First-principles data

bimolecular gas-phase exchange HfH3Cl + SiH4 → HfH4 + SiH3Cl
functional: collision-limit rate theory on ωB97M-V//ωB97X-D3(BJ)
remark: not checked against measurements; no saddle was found, and the real rate may be far lower
log10 of an upper limit on the reaction probability per collision at 100 °C in the high-pressure limit: -19.2
log10 of an upper limit on the reaction probability per collision at 200 °C in the high-pressure limit: -15.2
log10 of an upper limit on the reaction probability per collision at 300 °C in the high-pressure limit: -12.5
log10 of an upper limit on the reaction probability per collision at 400 °C in the high-pressure limit: -10.7

bimolecular gas-phase abstraction step Br + SiH3N(CH3)2 → SiH3N(CH2)(CH3) + HBr
functional: collision-limit rate theory on ωB97M-V//ωB97X-D3(BJ)
remark: no saddle was found, and the real rate may be far lower
log10 of an upper limit on the reaction probability per collision at 100 °C in the high-pressure limit: -1.4
log10 of an upper limit on the reaction probability per collision at 200 °C in the high-pressure limit: -0.7
log10 of an upper limit on the reaction probability per collision at 300 °C in the high-pressure limit: -0.4
log10 of an upper limit on the reaction probability per collision at 400 °C in the high-pressure limit: -0.2

the gas-phase ligand exchange YCl3 + AlH(CH3)2 → YHCl2 + Al(CH3)2Cl
functional: collision-limit rate theory on ωB97M-V//ωB97X-D3(BJ)
remark: not checked against measurements; no saddle was found, and the real rate may be far lower; the pair may be trapped as a complex
log10 of an upper limit on the reaction probability per collision at 100 °C in the high-pressure limit: -7.1
log10 of an upper limit on the reaction probability per collision at 200 °C in the high-pressure limit: -5.4
log10 of an upper limit on the reaction probability per collision at 300 °C in the high-pressure limit: -4.3
log10 of an upper limit on the reaction probability per collision at 400 °C in the high-pressure limit: -3.5

gas-phase proton-transfer reaction ScBr2Cl + HCl → ScBrCl2 + HBr
functional: collision-limit rate theory on ωB97M-V//ωB97X-D3(BJ)
remark: this method missed its lab check on rates; no saddle was found, and the real rate may be far lower
log10 of an upper limit on the reaction probability per collision at 100 °C in the high-pressure limit: -0.3
log10 of an upper limit on the reaction probability per collision at 200 °C in the high-pressure limit: -0.3
log10 of an upper limit on the reaction probability per collision at 300 °C in the high-pressure limit: -0.3
log10 of an upper limit on the reaction probability per collision at 400 °C in the high-pressure limit: -0.3